First-principles data

r²SCAN ΔSCF on r²SCAN+rVV10 geometries run on O-precovered Ru(0001) (0.25 ML, hcp sites, 2×2), surface Ru atom (bonded to 9 Ru, and to S of the adsorbate; 1.1 Å below the adsorbate-free surface's top heavy atom) beside intact adsorbed BuSH, surface coverage 0.99 nm⁻² (remark: its lab check passed, but had no case like this) finished: BE(Ru 3d5/2) relative to the Fermi edge with single-line experimental calibration = 279.64 eV, ruthenium 3d5/2 core-electron binding energy shift (ΔCEBE) from the same level in the substrate = -0.35 eV, initial-state Ru 3d5/2 chemical shift referenced to the substrate signal = -0.36 eV, ΔBE_final(Ru 3d5/2) vs. substrate peak = 0.01 eV